{"compound": "Na as an interstitial at the interface of Si0.75Ge0.25 on Si(001)", "system": "1.69×10¹⁴ per cm²", "method": "r²SCAN", "remark": "the alloy is an ordered stand-in", "energy of an interstitial in Si away from the interface, relative to the main interface site [eV]": 0.16, "energy difference, interfacial interstitial minus principal interface site [eV]": 0.00, "interstitial energy in the Si₀.₇₅Ge₀.₂₅ interior with respect to the main interface site [eV]": -0.01}
{"compound": "1L MoS₂ with an amorphous Si₀.₇Al₀.₃O₁.₅₉N₀.₁₈ overlayer", "method": "dielectric-dependent PBE0", "remark": "a learned potential made the glass; this method failed its lab check", "theoretical insulator bandgap Eg [eV]": 8.083}